DFT results

PBE+D3(BJ) predicts that SnGeSe4 in P2/m (-3% biaxial strain in the (100) plane) has an average in-plane normal stress (+ tensile, − compressive) of -4.075 GPa.
GGA-PBE predicts that Ge2 N4 Si1 in P21/m (ε_biax = -3% in the (001) plane) has an average in-plane normal stress (+ tensile, − compressive) of -12.15 GPa.
GGA-PBE predicts that Cu1 Sc1 Se4 Zn2 in I-42m ((001)-plane biaxial strain: -3%, cell clamped out of plane) (remark: doubtful) has an average in-plane normal stress (+ tensile, − compressive) of -4.166 GPa.
PBE+SOC predicts that In5 Sn1 in R32 ((0001)-plane biaxial strain: +2%, cell clamped out of plane) has an average in-plane normal stress (+ tensile, − compressive) of 1.302 GPa.
GGA-PBE gives Al1 In1 O6 Sc2 in R3 ((0001)-plane biaxial strain: +2%, cell clamped out of plane) an average in-plane normal stress (+ tensile, − compressive) of 8.395 GPa.
GGA-PBEsol gives Ag2 Co1 Cu1 in P2/m (ε_biax = +0.8% in the (010) plane) (remark: doubtful) an average in-plane normal stress (+ tensile, − compressive) of 1.907 GPa.
GGA-PBE gives Y2RhZn in P4/mmm (+3% biaxial strain in the (001) plane) an average in-plane normal stress (+ tensile, − compressive) of 3.564 GPa.
GGA-PBEsol predicts that Mo1 O12 W3 in P4mm ((001)-plane biaxial strain: +2%, cell clamped out of plane) has an average in-plane normal stress (+ tensile, − compressive) of 10.03 GPa.
GGA-PBE predicts that Ge3Si3N8 in C2 (+2.4% biaxial strain in the (010) plane) has an average in-plane normal stress (+ tensile, − compressive) of 7.509 GPa.
GGA-PBE predicts that Br6 Cs1 Rb1 Sn2 in P4/mmm ((100)-plane biaxial strain: +3%, cell clamped out of plane) has an average in-plane normal stress (+ tensile, − compressive) of 1.239 GPa.
GGA-PBE predicts that C1 Cr6 Cu2 N1 in Fm-3m (ε_biax = +3.6% in the (111) plane) (remark: doubtful) has an average in-plane normal stress (+ tensile, − compressive) of 9.753 GPa.
PBE+D3(BJ) predicts that Cl1 Cu1 P1 Sb1 in P3m1 (ε_biax = -0.75% in the (0001) plane) (remark: doubtful) has an average in-plane normal stress (+ tensile, − compressive) of -0.861 GPa.
GGA-PBE predicts that S1 Se3 Sn4 in Pm-3m (ε_biax = +2.4% in the (111) plane) has an average in-plane normal stress (+ tensile, − compressive) of 1.773 GPa.
GGA-PBEsol gives In5GaBi6 in P-4m2 (-0.75% biaxial strain in the (100) plane) an average in-plane normal stress (+ tensile, − compressive) of -0.411 GPa.
r2SCAN+D3(BJ) predicts that BPS4 in I222 (+3.6% biaxial strain in the (001) plane, other dimensions held) has an average in-plane normal stress (+ tensile, − compressive) of 3.281 GPa.
GGA-PBEsol gives β-copper(II) selenide (ε_biax = -1.6% in the (001) plane) (remark: doubtful) an average in-plane normal stress (+ tensile, − compressive) of -3.574 GPa.
GGA-PBEsol gives LuSi2NbO8 in I-4m2 (+3% biaxial strain in the (001) plane, other dimensions held) an average in-plane normal stress (+ tensile, − compressive) of 11.52 GPa.
PBE+D3(BJ) gives Hg2 Sb2 Te5 in P-3m1 (ε_biax = +2% in the (0001) plane) an average in-plane normal stress (+ tensile, − compressive) of 1.145 GPa.
GGA-PBE predicts that NaCaAsO4 in Pnma (+4.5% biaxial strain in the (001) plane, other dimensions held) has an average in-plane normal stress (+ tensile, − compressive) of 5.216 GPa.
r²SCAN gives Na2Hf3Cl8 in R3m (+4.5% biaxial strain in the (11-20) plane) an average in-plane normal stress (+ tensile, − compressive) of 2.734 GPa.
GGA-PBEsol predicts that Ba3 O9 Ti2 Zr1 in P4/mmm (ε_biax = +3% in the (100) plane) has an average in-plane normal stress (+ tensile, − compressive) of 9.149 GPa.
GGA-PBE predicts that Si1 Yb1 in Cmcm (ε_biax = +1% in the (100) plane) has an average in-plane normal stress (+ tensile, − compressive) of 1.117 GPa.
GGA-PBE gives high quartz (silica) (ε_biax = -3% in the (10-10) plane) an average in-plane normal stress (+ tensile, − compressive) of -6.356 GPa.
GGA-PBEsol gives Al1 Cu3 In2 O6 in C2/m (ε_biax = +4.5% in the (010) plane) an average in-plane normal stress (+ tensile, − compressive) of 13.39 GPa.